Calculated properties

crystal & symmetry & case & method & remark & result \\
\hline
quartz (silicon dioxide) & P3$_2$21 & complex formed by silicon-site boron and silicon-site germanium (BSi–GeSi), net spin 1 μB at charge 0 and 0 μB at charge -1 & DD-r²SCAN & such values missed their lab check & relaxation energy (charge 0, from the geometry of charge -1) 1.75 eV; relaxation energy (charge -1, from the geometry of charge 0) 2.52 eV \\
wurtzite AlN & P63mc & Hf on Al's site next to Ti on Al's site, charge -1, spin 3/2, about C1 symmetry, nucleus: Al with 4 N at 1.80 to 1.91 Å, 3.2 Å from the atom with the most spin & r²SCAN on HSE06 geometries & the ground state is unsure & quadrupole coupling eQVzz/h of ²⁷Al 4.22 MHz; net spin on the atom (in its Voronoi cell) 0.014 electrons \\
amorphous Ga2O3 & - & reaction Ga-O + HF → Ga-F + H-O of one molecule with one Ga-O bond, at one 1.84 Å bond picked for a low transition state, with the attacked Ga bonded to 4 O, and the leaving O to 3 Ga at angles of 94° and 118° to the bond, in the product & r²SCAN+rVV10 & a learned potential made the glass; other bonds change too; the attacked bond doesn't fully break & Bader charge of the attacked Ga 2.01 e; Bader charge of the leaving O -1.32 e; Bader charge of the molecule's F -0.79 e; Bader charge of the transferred H 0.68 e \\
oxidative addition MoBr$_4$(g) + CH$_4$(g) → MoH(CH$_3$)Br$_4$(g) & - & - & PBE0-D3(BJ)//ωB97X-D3(BJ) & the same calculation in ωB97M-V missed its lab check on transition metals' reaction enthalpies & reaction enthalpy at 298 K 202.1 kJ/mol \\
half a monolayer of O in threefold-hollow sites on Mo(110), 2×1 & - & gain peak (mostly the symmetric N-H stretch of weakly hydrogen-bonded NH2 bonded to two Mo) in the infrared difference spectrum (after less before, reacting groups only, field normal to the surface, 20 cm-1 line width) of the step NH3 → NH2* + H* (NH3 dissociates at a bond to H), 1.1 nm² cell & r²SCAN+rVV10 & such values missed their lab check in r2SCAN+rVV10; the product may have lower forms & harmonic wavenumber 3379 cm-1 \\
amorphous InGaZnO$_4$ surface carrying 6.9 × 10¹⁴ OH/cm² & - & band of the O-H stretch of hydrogen-bonded OH bonded to Ga (one mode per cell) at the reacting site after the step O-H* + Si(OEt)4 → O-Si(OEt)3* + EtOH, 1.2 nm² cell & GGA-PBEsol & not checked against measurements; one small patch, and a learned potential made the glass; the product may have lower forms & infrared intensity (per cell, field normal to the surface) 110 km/mol \\
free-standing (111) slab of polar orthorhombic (Pca21) Hf$_{0.5}$Zr$_{0.5}$O$_2$ with 6 cation layers & - & polar axis c, Hf and Zr in alternate planes, with 1 × (OH⁻ added on the positive face and H⁺ added on the negative face), doped with 2 Y for Hf and 1 O vacancy per 45 Å² cell, dopants in the middle layers & one-shot HSE06 on r²SCAN+rVV10 orbitals and geometries & not checked against measurements; the doped film is only metastable; sensitive to the arrangement of H; the k-mesh can miss a band edge & ionisation energy (polarization's positive face) 7.35 eV; ionisation energy (polarization's negative face) 6.63 eV; electron affinity (polarization's positive face) 2.41 eV; electron affinity (polarization's negative face) 1.69 eV; calculated band gap (counting any surface states) 4.94 eV \\
monoclinic zirconium oxide & P2$_1$/c & oxygen-site sulfur (SO), charge -1, spin 1/2, on the O site with 3 Zr at a mean 2.09 Å, about C1 symmetry, nucleus: S with 4 Zr at 2.39 to 3.07 Å and 2 O at 2.69 to 2.72 Å, part of the defect, 2.42 Å from the atom with the most spin & PBEsol on HSE06 geometries & - & quadrupole coupling eQVzz/h of ³³S -7.48 MHz; net spin on the atom (in its Voronoi cell) 0.013 electrons \\
GaN (wurtzite), Be content 4.17% and Ge content 4.17% of cation sites & - & stress-free, one quasi-random Ga44Be2Ge2N48 cell, uniform polarization reversal through the layered hexagonal structure & HSE06 on r²SCAN+rVV10 geometries & not checked against measurements & switching barrier 478.7 meV per formula unit \\
non-crystalline WO$_3$ & - & reaction W-O + H2S → W-SH + H-O of one molecule with one W-O bond, at one 2.02 Å bond picked as typical, with the attacked W bonded to 5 O, and the leaving O to 2 W at an angle of 170° to the bond & rev-vdW-DF2 on r²SCAN+rVV10 geometries & barely checked against measurements; a learned potential made the glass; other bonds change too; its cells are open ones, with large voids; probably about 0.2 eV too low, to judge by coupled cluster on molecules; the search is unsure in glasses with a metal; the attacked bond doesn't fully break & activation barrier (from the molecule's lowest state beside the bond) 1.21 eV \\
SiH$_3$Cl* → SiH$_2$Cl* + H* step on Si-terminated TaSi$_2$(10$\bar{1}$2) at a CH$_3$O precoverage of 7.9 nm⁻² & - & 1.53 nm² cell & r²SCAN+rVV10//rev-vdW-DF2 & the same calculation in rev-vdW-DF2 missed its lab check on clean surfaces' barriers; the layer has a lower arrangement that the search missed; the saddle has no imaginary mode on a rigid slab; the surface itself rearranges; the search may have missed a lower arrangement of the layer; may include a further rebuilding of the surface; any barrier to entering the layer is left out; the saddle is mainly another motion than the bond's breaking & energy of the transition state relative to the gas-phase reactant -0.44 eV \\
H-covered NbN(100) at a coverage of 15.5 H atoms/nm², starting from the clean surface & - & removal of one surface atom as NH3(g), 0.78 nm² cell & RPBE//r²SCAN+rVV10 & not checked against measurements; a rebuilt layer, which a real surface needn't reach; an upper bound & removal energy (at the easiest site found, with any ligands taken from the surface) 0.85 eV \\
the gas-phase ligand exchange Co(CH2CHCH2)(CO)3 + TiCl4 → CoCl(CO)3 + Ti(CH2CHCH2)Cl3 & - & - & ωB97X-D3(BJ) & - & transition-state entropy at 298 K and 1 bar (relative to the separated reactants, singlet path, step 1 of 2) -153.7 J/(mol K); zero-point contribution to the transition-state enthalpy (relative to the separated reactants, singlet path, step 1 of 2) -1.9 kJ/mol \\
cubic yttrium(III) oxide & - & complex formed by oxygen-site nitrogen and the yttrium vacancy (NO–VY), charge +1, spin 1/2, on the Y site with 6 O at a mean 2.28 Å, about C1 symmetry, nucleus: O with 4 Y at 2.27 to 2.33 Å, 3.84 Å from the atom with the most spin, mean of 2 alike & r²SCAN on HSE06 geometries & in a test radical the isotropic part was over 25% off the all-electron value & isotropic ¹⁷O hyperfine coupling a -2.42 MHz; axial ¹⁷O hyperfine coupling b (A∥ = a + 2b) -1.26 MHz \\
a Ge vacancy near the interface of SiO2 on relaxed Si0.25Ge0.75(001) & - & 2.1 Å into the Si0.25Ge0.75 from interface 2, at a site bonded to 2 Ge + 2 Si & HSE & one site in one model; the carrier is trapped on other atoms nearby; not converged with the cell's size; this method missed its lab check & vertical level above valence band of Si0.25Ge0.75 (charge -1 to -2) 0.77 eV; relaxation energy after the vertical transition (charge -1 to -2) 0.23 eV; vertical level above valence band of Si0.25Ge0.75 (charge -2 to -1) 0.37 eV; relaxation energy after the vertical transition (charge -2 to -1) 0.17 eV; mass-weighted displacement ΔQ between the charge states (-1/-2) 3.3 amu^½ Å \\
bare β-Si3N4(10-10) & - & recoil ejection of Si from the surface, kick along the outward normal to the Si atom, which has 4 Si-N bonds to the surface and lies 0.55 Å below the highest atom, 1.32 nm² cell at 0 K & r²SCAN & - & mean length of its Si-N bonds to the surface (before the kick) 1.79 Å; Bader charge of the kicked Si (before the kick) 2.97 e; mean Bader charge of the N bonded to it (before the kick) -2.28 e \\
Cp–SiI$_2$ bond breaking, cyclo[CH(SiI$_2$)CHCHCHCH]* → (Cp)* + SiI$_2$*, on Mo/Si-terminated tetragonal MoSi$_2$ (110) & - & - & harmonic transition-state theory on optB88-vdW//rev-vdW-DF2 & the same calculation in rev-vdW-DF2 missed its lab check on barriers & log10 of the forward rate constant in s⁻¹ (200 °C) 4.7; log10 of the forward rate constant in s⁻¹ (300 °C) 6.3; log10 of the forward rate constant in s⁻¹ (400 °C) 7.5; log10 of the backward rate constant in s⁻¹ (300 °C, per site at unit coverages) 8.7 \\
aqueous reduction half-cell reaction [GeF$_2$(OH)$_2$(H$_2$O)$_2$] + 2 e⁻ ⇌ [GeOF$_2$]²⁻ + 3 H$_2$O & - & - & ωB97M-V/SMD//B3LYP-D4 with 12 explicit outer waters plus a DLPNO-CCSD(T) correction found without them & the method's mean absolute error on like measurements is 0.08 V & standard reduction potential vs SHE -0.62 V \\
silicon & - & complex formed by a substitutional tin dopant and a substitutional tellurium dopant (SnSi–TeSi), charge +1, spin 1/2, about C3v symmetry, nucleus: Si with 4 Si at 2.35 to 2.36 Å, 3.62 Å from the atom with the most spin, mean of 6 alike & HSE & probably depends on the cell's size; the isotropic part lacks core polarization & isotropic ²⁹Si hyperfine coupling a -9.68 MHz; axial ²⁹Si hyperfine coupling b (A∥ = a + 2b) -0.45 MHz \\
an adatom of Ti on free-standing monolayer WSe2 (2H) under 4% biaxial tension & - & - & r²SCAN+rVV10 & depends on the cell's size; the same atoms are lower as another defect; such values missed their lab check & transition level above valence band (0/-1) 1.33 eV; transition level below conduction band (0/-1) -0.22 eV; transition level relative to the vacuum level (0/-1) -4.07 eV \\
hafnium dioxide & Pca2$_1$ & complex formed by hafnium-site aluminum and hafnium-site tantalum (AlHf–TaHf), charge -1, spin 1/2, about C1 symmetry, nucleus: O with 1 Ta at 2.11 Å and 3 Hf at 2.12 to 2.26 Å, 2.11 Å from the atom with the most spin & HSE & the electron may be partly the host's own & principal ¹⁷O hyperfine value (smallest in size) 4.51 MHz; principal ¹⁷O hyperfine value (middle in size) 5.41 MHz; principal ¹⁷O hyperfine value (largest in size) -6.04 MHz; core-polarization part of the isotropic ¹⁷O hyperfine coupling 1.38 MHz \\
Pd(111)/Al$_{0.67}$Sc$_{0.33}$N(0001)/Pt(111) capacitor, listed top to bottom, with wurtzite Al$_{0.67}$Sc$_{0.33}$N, short-circuited & - & 8 cation planes thick, ordered alloy with zigzag chains of the rarer cation, fcc Pt and fcc Pd strained to fit the film, abrupt single-domain model & PBEsol on r²SCAN+rVV10 geometries & not checked against measurements; such voltages were far off in lab checks, mostly with the wrong sign & built-in voltage (top electron barrier minus bottom, at zero displacement field) -0.05 V \\
W(001)/o-Hf$_{0.5}$Zr$_{0.5}$O$_2$/W(001) capacitor with an excess of 6.0 O/nm² & - & O atom (bonded to 1 Zr at 2.12 Å, 2 W at 2.15 to 2.17 Å and 1 La at 2.53 Å; bonded to the added La; 1.5 Å outside the electrode's outer plane that the polarization points towards) at La on Zr's site (2.7 Å into the orthorhombic Hf0.5Zr0.5O2 from the electrode's outer plane that the polarization points towards) in a stack & PBEsol ΔSCF on r²SCAN geometries & atoms' shifts narrowly missed their lab check; one small model of the interface; the stack has a lower, rebuilt form; includes a wider rearrangement of the stack & core-level O 1s binding-energy shift (relative to the same atom without the defect) 0.46 eV; initial-state part of the O 1s shift (relative to the same atom without the defect) 0.61 eV; final-state (screening) part of the O 1s shift (relative to the same atom without the defect) -0.15 eV \\
4H-SiC & P63mc & interstitial Ta, 4H polytype, charge +2, spin 1/2, about Cs symmetry, nucleus: C with 4 Si at 1.86 to 2.06 Å and 1 Ta at 2.19 Å, 2.19 Å from the atom with the most spin, mean of 2 alike & DD-PBE0 on HSE06 geometries & - & isotropic ¹³C hyperfine coupling a 0.02 MHz; axial ¹³C hyperfine coupling b (A∥ = a + 2b) 5.22 MHz; net spin on the atom (in its Voronoi cell) 0.059 electrons \\
rhombohedral perovskite lanthanum aluminum oxide & - & helium diffusing interstitially, path: the lowest for long-range travel, charge 0 & r²SCAN & not checked against measurements & migration barrier 0.93 eV \\
homogeneous gas reaction in which MoO$_2$I$_2$ and SiCl$_4$ swap ligands to yield MoO$_2$ClI and SiCl$_3$I & - & - & PBE0-D3(BJ)//ωB97X-D3(BJ) & not checked against measurements & reaction enthalpy at 298 K 19.4 kJ/mol \\
indium zinc oxide (amorphous, 1 In per 3 Zn) & - & O atom (of a hydroxyl; neighbours Zn at 2.03 Å (which has 4 O), Zn at 2.11 Å (3 O), Zn at 2.16 Å (4 O); H at 0.969 Å; 0.97 Å from the defect) at interstitial H (charge -1; as a hydroxyl; nearest metals Zn at 2.4 Å, Zn at 2.4 Å, Zn at 2.7 Å, Zn at 2.8 Å and Zn at 2.9 Å) & HSE06 ΔSCF on r²SCAN geometries & a learned potential made the glass; it may ionize in a larger cell; metals trap two of the electrons, and in HSE06 such forms are almost never as stable as charge +1; includes a lasting rearrangement of the glass; without the cell's charged background, about 0.2 eV higher per unit of positive charge & core-level O 1s binding-energy shift (relative to its element's mean in the defect-free film) 1.46 eV \\
amorphous SiO2 on monolayer MoS2 & - & added F atom (bonded to 1 H at 1.08 Å; 1.3 Å into the amorphous SiO2 from the interface) at an S vacancy with added 2 F (charge -1; spin moment 1 μB; 0.7 Å into the monolayer MoS2 from the interface) in a stack & r²SCAN ΔSCF on HSE06+D3(BJ) geometries & atoms' shifts narrowly missed their lab check; one small model of the interface; the mean of any spin-split line; includes a wider rearrangement of the stack; atoms move off their sites & core-level F 1s binding energy (from the valence band maximum of monolayer MoS2, calibrated to one measured line) 682.54 eV \\
the aqueous oxidation of the Si-Si bond of SiH2(SiH3)-SiH3 (a cluster model of silicon) by H2O2 & - & 6 further explicit waters, etchant at 1 mol/L, multistep oxidation & ωB97M-V/SMD//B3LYP-D4 & this method missed its lab check & Gibbs energy of the reactant complex relative to the separated reactants (25 °C) 29.2 kJ/mol; Gibbs energy of the first transition state relative to the separated reactants (Si-O forms, 25 °C) 94.1 kJ/mol; Gibbs energy of the intermediate relative to the separated reactants (with the bond whole, 25 °C) 92.1 kJ/mol; Gibbs energy of the second transition state relative to the separated reactants (Si-O forms, Si-Si breaks, O-O breaks and H transfer, 25 °C) 123.3 kJ/mol; Gibbs energy of the product complex relative to the separated reactants (25 °C) -463.5 kJ/mol \\
Ti$_3$AlC(001)/a-HfO$_2$/Ti$_3$AlC(001) stack & - & Al atom (bonded to 1 Cl at 2.24 Å and 8 Ti at 2.66 to 3.20 Å; bonded to the added Cl; 0.3 Å into the electrode from the electrode's outer plane) at Cl on O's site (1.9 Å into the amorphous HfO2 from the electrode's outer plane) in a stack & PBEsol ΔSCF on r²SCAN geometries & atoms' shifts narrowly missed their lab check; one small model of the interface; the stack's own moments are left out; the frozen core made Al's shifts 12% off in test molecules & core-level Al 2p binding-energy shift (relative to the mean line inside the electrode without the defect) 0.40 eV; initial-state part of the Al 2p shift (relative to the mean line inside the electrode without the defect) 0.48 eV; final-state (screening) part of the Al 2p shift (relative to the mean line inside the electrode without the defect) -0.08 eV \\
free-standing rutile (P42/mnm) TiO$_2$(110) slab with 6 cation layers & - & 2×1 cell, bare, doped with 2 Lu for Ti and 1 O vacancy per 38 Å² cell, dopants in the middle layers & one-shot HSE06 on r²SCAN+rVV10 orbitals and geometries & not checked against measurements & solution energy (taking up bixbyite Lu2O3 and giving off rutile TiO2) 1.210 eV per Lu \\
gaseous Pt(OH)(hfac) & - & name: (hexafluoroacetylacetonato)(hydroxo)platinum & r²SCAN-D4//ωB97X-D3(BJ) & not checked against measurements & vertical ionization energy 8.84 eV; adiabatic ionization energy 8.47 eV; vertical electron affinity 2.08 eV; adiabatic electron affinity 2.53 eV; anion vertical detachment energy 3.14 eV \\